KLi2YCl6 (R3)
functional: r2SCAN+rVV10 shifted to the HSE06 gap
refractive index for 589 nm light polarised normal to the c axis: 1.72
refractive index n in the crystallographic c direction at λ = 589 nm: 1.71

C27H18Br2 (C2)
functional: r2SCAN+rVV10
C 2p orbital occupancy per atom: 3.1
H 1s orbital occupancy per atom: 0.7
band center ε_1s − E_VBM of occupied H states: -5.51 eV
Br 4p orbital occupancy per atom: 5.1
band center ε_4p − E_VBM of occupied Br states: -2.46 eV

Sc6SnAs2S3 (C2/m)
functional: r2SCAN
remark: metallic, and in good metals electrons carry most of the heat
Pugh ratio (K/G): 1.59
longitudinal sound velocity: 6.05 km s⁻¹
transverse speed of sound: 3.54 km s⁻¹
average sound velocity: 3.92 km s⁻¹
Debye temperature (Θ_D): 431 K
glass limit of κ_lat: 0.99 W/mK

Pu2CuSi2 (C2/m)
functional: r2SCAN
magnetic moment per atom: 2.22 Bohr magnetons per atom

Ba2Mg3AuSn4 (P-4m2)
functional: r2SCAN
volume-specific absorption cross-section σ_abs/V of a small sphere in H₂O (400–700 nm): 14 μm²/μm³
volume-specific absorption cross-section σ_abs/V of a small sphere in H₂O (700–1350 nm): 8.5 μm²/μm³

Cs3Ag2SrBr9 (P-3m1)
functional: r2SCAN+rVV10
wavelength of the dip in R(λ): 530 nm
reflectance at the dip: 0.0 %

Pd2Al3 (I4/mmm)
functional: r2SCAN
distance between the nearest palladium and aluminum atoms: 2.59 Å

Sc3RhIn2Al3 (P-62m)
functional: r2SCAN
imaginary part of the interband dielectric function at 0.5 eV: 51
imaginary part of the interband dielectric function at 0.75 eV: 35
imaginary part of the interband dielectric function at 1 eV: 25
imaginary part of the interband dielectric function at 1.25 eV: 21
imaginary part of the interband dielectric function at 1.5 eV: 20
imaginary part of the interband dielectric function at 2 eV: 19

TiAgAl2 (P4/mmm)
functional: r2SCAN
wavelength of the dip in R(λ): 420 nm
reflectance at the dip: 49 %

MgPt5Au2 (I4/mmm)
functional: r2SCAN
resistivity × MFP, worst axis: 29.6 ×10⁻¹⁶ Ω m²

Sr8Ag2In (C2/m)
functional: r2SCAN
resistivity × MFP, worst axis: 50.7 ×10⁻¹⁶ Ω m²

TiNbMn2 (P4/mmm)
functional: r2SCAN
average interband contribution to Im(ε) in the 800–2500 nm range: 22